First-principles data

According to r2SCAN meta-GGA, β-PaH₃ [Pm3̄n, #223] has a H–H nearest-neighbor distance of 2.07 Å and a nearest-neighbour Pa–H distance of 2.28 Å. According to r2SCAN meta-GGA, CuBaTe₂O₇ [Ama2, #40] has a nearest-neighbour Te–O distance of 1.87 Å, a nearest-neighbour Cu–O distance of 1.94 Å and a nearest-neighbour Ba–O distance of 2.77 Å. According to r2SCAN+rVV10, ordered Zr₀.₇₅Ti₀.₂₅Te₅ [Amm2, #38] has a Te–Te nearest-neighbor distance of 2.71 Å, a nearest-neighbour Ti–Te distance of 2.88 Å and a nearest-neighbour Zr–Te distance of 2.96 Å. At the r2SCAN+rVV10 level, MnF5 [Pnma] shows a nearest-neighbour Mn–F distance of 1.69 Å. At the r2SCAN meta-GGA level, Ca3V2O8 [C2/m] shows a nearest-neighbour V–O distance of 1.68 Å and a nearest-neighbour Ca–O distance of 2.24 Å. At the r2SCAN+rVV10 level, B1 LaSe shows a nearest-neighbour La–Se distance of 3.04 Å. According to r2SCAN+rVV10, HfS₂Cl₂ [C2/m, #12] has a S–S nearest-neighbor distance of 2.07 Å and a nearest-neighbour Hf–Cl distance of 2.53 Å. According to r2SCAN+rVV10, InBr₂Cl [C2, #5] has a nearest-neighbour In–Cl distance of 2.55 Å and a nearest-neighbour In–Br distance of 2.67 Å. According to r2SCAN meta-GGA, Ti4N5 [I4/m] has a nearest-neighbour Ti–N distance of 2.03 Å. At the r2SCAN meta-GGA level, RhLaC₂ [P4₁, #76] shows a C–C nearest-neighbor distance of 1.35 Å, a nearest-neighbour Rh–C distance of 2.07 Å and a nearest-neighbour La–C distance of 2.83 Å. At the r2SCAN+rVV10 level, GaMgBa₂ [R3m, #160] shows a nearest-neighbour Mg–Ga distance of 2.84 Å, a nearest-neighbour Ba–Ga distance of 3.52 Å and a nearest-neighbour Ba–Mg distance of 3.56 Å. According to r2SCAN meta-GGA, CeCaGeO₅ [C2/c, #15] has a nearest-neighbour Ge–O distance of 1.76 Å, a nearest-neighbour Ce–O distance of 2.14 Å and a nearest-neighbour Ca–O distance of 2.29 Å. According to r2SCAN meta-GGA, Mo₂SbS₂ [P2₁/m, #11] has a nearest-neighbour Mo–S distance of 2.35 Å and a nearest-neighbour Mo–Sb distance of 2.88 Å. At the r2SCAN+rVV10 level, AgSbCl₆ [C2/m, #12] shows a nearest-neighbour Sb–Cl distance of 2.39 Å and a nearest-neighbour Ag–Cl distance of 2.67 Å. At the r2SCAN+rVV10 level, AgTl₂Br₂Cl [Cmc2₁, #36] shows a nearest-neighbour Ag–Cl distance of 2.60 Å, a nearest-neighbour Ag–Br distance of 2.74 Å and a nearest-neighbour Tl–Cl distance of 2.98 Å. At the r2SCAN+U level, ZnNi₂O₅ [C2/m, #12] shows an O–O nearest-neighbor distance of 1.32 Å, a nearest-neighbour Ni–O distance of 1.91 Å and a nearest-neighbour Zn–O distance of 1.95 Å. At the r2SCAN meta-GGA level, NbCuO₃ [P2₁/c, #14] shows a nearest-neighbour Nb–O distance of 1.89 Å and a nearest-neighbour Cu–O distance of 1.94 Å. At the r2SCAN+rVV10 level, MoTe₂ [P6₃mc, #186] shows a nearest-neighbour Mo–Te distance of 2.72 Å. At the r2SCAN+rVV10 level, IrRhSr₂Si₂ [P4̄m2, #115] shows a nearest-neighbour Ir–Si distance of 2.38 Å, a nearest-neighbour Rh–Si distance of 2.38 Å and a nearest-neighbour Sr–Si distance of 3.23 Å. At the r2SCAN meta-GGA level, V₄Ag₂SrO₁₂ [P4/nbm, #125] shows a nearest-neighbour V–O distance of 1.66 Å, a nearest-neighbour Ag–O distance of 2.37 Å and a nearest-neighbour Sr–O distance of 2.57 Å. According to r2SCAN+rVV10, NbP2S6 [P1] has a nearest-neighbour P–S distance of 2.00 Å and a nearest-neighbour Nb–S distance of 2.44 Å. According to r2SCAN meta-GGA, matlockite-type SmOCl has a nearest-neighbour Sm–O distance of 2.31 Å and a nearest-neighbour Sm–Cl distance of 3.08 Å. At the r2SCAN meta-GGA level, BaPd2P4 [I4/mmm] shows a P–P nearest-neighbor distance of 2.20 Å, a nearest-neighbour Pd–P distance of 2.39 Å and a nearest-neighbour Ba–P distance of 3.36 Å. At the r2SCAN meta-GGA level, Nb₂TiC₃ [C2/m, #12] shows a nearest-neighbour Ti–C distance of 2.19 Å and a nearest-neighbour Nb–C distance of 2.20 Å. At the r2SCAN+U level, BaV13O18 [P1] shows a nearest-neighbour V–O distance of 1.96 Å and a nearest-neighbour Ba–O distance of 2.93 Å. According to r2SCAN meta-GGA, ScCoSr₂AsO₃ [P4/nmm, #129] has a nearest-neighbour Sc–O distance of 1.98 Å, a nearest-neighbour Co–As distance of 2.33 Å and a nearest-neighbour Sr–O distance of 2.41 Å. At the r2SCAN meta-GGA level, CaCu5-type Cu₅Eu shows a Cu–Cu nearest-neighbor distance of 2.49 Å and a nearest-neighbour Eu–Cu distance of 2.96 Å. According to r2SCAN meta-GGA, Gd4B3C4 [P2/m] has a nearest-neighbour B–C distance of 1.46 Å and a nearest-neighbour Gd–C distance of 2.29 Å. At the r2SCAN meta-GGA level, MgSe₂O₅ [Pbcn, #60] shows a nearest-neighbour Se–O distance of 1.67 Å and a nearest-neighbour Mg–O distance of 2.10 Å. According to r2SCAN+U, NiBaF₆ [R3̄m, #166] has a nearest-neighbour Ni–F distance of 1.78 Å and a nearest-neighbour Ba–F distance of 2.80 Å. At the r2SCAN meta-GGA level, ReMgSr₂O₆ [I4/m, #87] shows a nearest-neighbour Re–O distance of 1.91 Å, a nearest-neighbour Mg–O distance of 2.04 Å and a nearest-neighbour Sr–O distance of 2.64 Å. According to r2SCAN+rVV10, SnIrS4 [C2/m] has a nearest-neighbour Ir–S distance of 2.35 Å and a nearest-neighbour Sn–S distance of 2.56 Å.